{"formula": "ordered Ga0.5Al0.5Sb", "sg": "P-4m2, No. 115", "case": "Ir_{Al}, an ordered alloy", "xc": "DD-RSH-CAM", "distance from the Ir atom to its nearest neighbour, Sb (charge +1) [Å]": 2.54, "displacement of the Ir atom from the lattice site (charge +1) [Å]": 0.03, "distance from the Ir atom to its nearest neighbour, Sb (charge 0) [Å]": 2.53, "displacement of the Ir atom from the lattice site (charge 0) [Å]": 0.25, "distance from the Ir atom to its nearest neighbour, Sb (charge -1) [Å]": 2.53, "displacement of the Ir atom from the lattice site (charge -1) [Å]": 0.20}